We ran GGA-PBE on monoclinic In2AlPAs2 in Cm (at 4.5 GPa) and found that its theoretical VBM–CBM gap is 1.15 eV. We ran HSE06@PBE on monoclinic GaAlSb2 in Pm (+1.6% uniaxial strain along [010], other dimensions held) and found that its theoretical VBM–CBM gap is 0.93 eV. When tetragonal Ba2ZrPbO6 in P4/mmm is calculated with HSE06@PBE, the theoretical VBM–CBM gap is 1.48 eV. We ran HSE06@PBE on trigonal Al4Se3S in P3m1 and found that its theoretical VBM–CBM gap is 1.82 eV. We ran DFT-LDA on monoclinic HfMo4N5 in C2/m and found that its theoretical VBM–CBM gap is 0.00 eV. We ran HSE06@PBE on SbIn3O6 in R3 and found that its theoretical VBM–CBM gap is 2.19 eV. We ran GGA-PBE on a 2D sheet of GaS (-1.2% biaxial strain in its plane) and found that its theoretical VBM–CBM gap is 2.53 eV. We ran rSCAN on O3-NaCrO2 and found that its theoretical VBM–CBM gap is 2.43 eV.